According to SOGGA11, IrAgCu$_{3}$ (Cm) ((001)-plane biaxial strain: +3.6%, cell clamped out of plane) has a calculated VBM–CBM gap of 0.0 eV.

At the TASK level, Li$_{2}$Ta$_{2}$SeS$_{3}$ (P3m1) (-0.75% uniaxial strain parallel to [1$\bar{1}$00]) shows a calculated VBM–CBM gap of 1.1 eV.